rev-vdW-DF2 run on Mo(CH2CHCHCH2)(a) → Mo(a) + CH2CHCHCH2(a) on the (110) face of molybdenum (remark: this method puts whole depositions too far uphill) finished: reaction energy (each species adsorbed separately) = 0.05 eV
r²SCAN run on (10-10) Al2O3 surface (R-3c, rhombohedral), corundum lattice, 12.4 Å slab model relaxed with 1×1 periodicity, cleavage through a 1.15 Å gap between atomic layers, outermost layer O on each side, O atom 0.38 Å deeper than the outermost atom (remark: may depend on the slab's thickness) finished: outward displacement from the bulk site = -0.01 Å, lateral displacement from the bulk site = 0.09 Å, Bader charge = -1.64 e, shortest O-Al distance = 1.719 Å